DFT results

rMS-RPBEl run on LaReIn₅ [P4/mmm, No. 123] finished: calculated bandgap = 0.00 eV
HSE06+D3(BJ) run on zirconium ditelluride [R3̄m, No. 166] finished: calculated bandgap = 0.00 eV
HSE06 run on CsAgSnCl₆ [P312, No. 149], (112̄0) face, 13.6 Å thick film finished: calculated bandgap = 3.06 eV
HISS run on LaAu3Al3, (100) film, about 9 Å thick (on the ordered crystal's own axes), with Tl for the outermost Al finished: calculated bandgap = 0.00 eV
HSE12s run on Mo3As [Pm-3n] finished: calculated bandgap = 0.00 eV
HSE06 run on CdZn₂S₂Se [P6₃mc, No. 186], (101̄0) face, 10.3 Å thick film finished: calculated bandgap = 2.65 eV
HSE12s run on Ra₂TlTaO₆ [Fm3̄m, No. 225] finished: calculated bandgap = 3.99 eV
WC run on Cd₄Sn₃GeAs₈ [I4̄m2, No. 119] finished: calculated bandgap = 0.00 eV
HSE06 run on Co₂NiSi₃ [P3̄m1, No. 164] finished: calculated bandgap = 0.00 eV
HISS run on LiCl₂ [P1̄, No. 2], (1 0 0) face, 14.0 Å thick film finished: calculated bandgap = 5.10 eV
HSE06 run on CaRhZn [Pnma], (010) surface, 4.4 Å film finished: calculated bandgap = 0.00 eV
vdW-DF3-opt1 run on YAl [Pm-3m], (110) surface, 5.0 Å film finished: calculated bandgap = 0.00 eV